- GaN, H_i-Al_Ga associate, net charge +1 e: r2SCAN meta-GGA (remark: such values missed their lab check) initial-state N 1s binding-energy shift from the perfect crystal (one atom 1.0 Å from the defect's centre) 0.74 eV, initial-state N 1s binding-energy shift from the perfect crystal (mean over 2 atoms 2.3 Å from the defect's centre) 0.17 eV, initial-state N 1s binding-energy shift from the perfect crystal (one atom 2.7 Å from the defect's centre) 0.05 eV, initial-state N 1s binding-energy shift from the perfect crystal (one atom 2.8 Å from the defect's centre) 0.61 eV, initial-state N 1s binding-energy shift from the perfect crystal (mean over 2 atoms 3.7 Å from the defect's centre) 0.61 eV, initial-state N 1s binding-energy shift from the perfect crystal (one atom 5.2 Å from the defect's centre) 0.71 eV
- reaction Rh(acac)(cod)* → Rh(acac)* + cod* on Rh(111), acac: acetylacetonate, cod: 1,5-cyclooctadiene: optB88-vdW//rev-vdW-DF2 (remark: this method puts whole depositions too far uphill) reaction energy (each species adsorbed separately) 0.83 eV
- amorphous SiO2 film surface with an areal OH density of 4.1/nm², reaction O-H* + Mo(PhEt)2 → O-Mo(PhEt)(PhEt·H)* (Mo(PhEt)2 = bis(ethylbenzene)molybdenum), supercell area 1.45 nm², p_gas = 10 Pa: transition-state theory on r2SCAN+rVV10 (remark: this method missed its lab check on sticking probabilities; a lower path may exist; an approximate top, which may be no true saddle; one patch of a glass that a learned potential made; the product can fall back, so it assumes a further step that takes 1 s; the slab has a lower form) log10 of the net rate per site in s⁻¹, ignoring competing reactions (150 °C) -3.3, log10 of the net rate per site in s⁻¹, ignoring competing reactions (250 °C) -5.6, log10 of the net rate per site in s⁻¹, ignoring competing reactions (350 °C) -7.2, log10 of the net rate per site in s⁻¹, ignoring competing reactions (450 °C) -8.4
- an isolated pair of neutral Ca and Ti atoms, lowest electronic state found, relative to the separate atoms: scalar-relativistic PBE0 (remark: not checked against measurements) interaction energy (1.1 Å apart) 52.42 eV, interaction energy (1.2 Å apart) 35.02 eV, interaction energy (1.3 Å apart) 23.35 eV, interaction energy (1.4 Å apart) 15.47 eV, interaction energy (1.5 Å apart) 10.21 eV, interaction energy (1.6 Å apart) 6.805 eV
- Ag in Fm-3m, freestanding (111) thin film (t = 4.03 nm), d = 17 ML, current parallel to [10-1], T = 300 K: RPBE on rescaled r2SCAN geometries (remark: not checked against measurements) ballistic conductance per width (Fermi level shifted by -0.2 eV) 44.4 G₀/nm, ballistic conductance per width (Fermi level shifted by -0.1 eV) 44.9 G₀/nm, ballistic conductance per width (Fermi level shifted by +0.1 eV) 45.6 G₀/nm, ballistic conductance per width (Fermi level shifted by +0.2 eV) 46.0 G₀/nm
- amorphous multicomponent oxide with In, Ga and Zn cations in a mole ratio of 1:3:6, Ga atom (bonded to 4 O at 1.82 to 1.91 Å), pristine, quenched model 3: HSE06 on r2SCAN geometries (remark: such values missed their lab check; a learned potential made the glass) quadrupole coupling C_Q of ⁷¹Ga 15.0 MHz
- 2H-WSe2 in P63/mmc, Ba on W's site: DD-RSH-CAM (remark: not converged with the cell's size; a charge may not be stable) transition level above valence band (+1/0) 0.00 eV, transition level below conduction band (+1/0) 1.51 eV
- gaseous GeMe2Br⁻, singlet, anion of: bromodimethylgermanium: ωB97X-D3(BJ) zero-point energy 1.969 eV
- bare TiN(100), reaction Mo(PhEt)2 → C16H19Mo* + H* (by C-H scission, on the surface's metal atoms; Mo(PhEt)2 = bis(ethylbenzene)molybdenum) at a full inhibitor layer of butylphosphonic acid (bound by BuPO3H2 → PC4H10O3* + ½ H2; 5.6 per nm²), less one molecule per cell,, 1.78 nm² cell: rev-vdW-DF2//r2SCAN+rVV10 (remark: not checked against measurements; from a constrained structure, not a true saddle; its electronic state is in doubt) activation barrier (from the adsorbed state) 3.67 eV
- bare Al(111), O atom (in Cl2MoO2; bonded to Mo, and to 3 Al of the surface; one of 2 alike) of reacted MoO2Cl2 (split into ClMo (on Al), 2 × O (on Al) and Cl (on Al)), coverage 0.91 per nm²: PBEsol ΔSCF on r2SCAN+rVV10 geometries (remark: not checked against measurements; other products may be lower) core-level O 1s binding-energy shift (relative to O bonded to Mo in gaseous MoO2Cl2, after adding the adsorbate-free surface's work function) -3.00 eV
- product-complex minimum on the gas-phase potential energy surface for MoCl5 + SiH(OSiH3)3 → MoHCl4 + SiCl(OSiH3)3, doublet; second reactant: a molecular model of a hydride; surface modeled: silica: ωB97X-D3(BJ) entropy at 298 K and 1 bar relative to the separated reactants -200.7 J/(mol K), Mo-O distance (additional bond between the two reactants) 2.42 Å, Mo-O Mayer bond order (additional bond between the two reactants) 0.19, total Hirshfeld charge on the first reactant's atoms -0.04 e, net spin population on the first reactant's atoms 1.01
- gaseous Cu(C5H2F7N2)2 (C5H2F7N2 has SMILES N=C(C(F)=C([NH-])C(F)(F)F)C(F)(F)F), from the crystal with space group P-1, 4 formula units per primitive cell: rev-vdW-DF2 dipole moment 0.01 D, mean Cu-N bond length 1.942 Å